Computed values

At the rev-vdW-DF2 level, ordered GeS$_{0.25}$Se$_{0.75}$ (No. 6) (under biaxial strain of +1% in the (001) plane) shows an electron band mass of 0.25 m_0.
At the DFT (r2SCAN) level, Ge4 Si7 Sn1 (No. 8) (+0.75% uniaxial strain parallel to [010]) (remark: doubtful) shows an electron band mass of 0.29 m_0.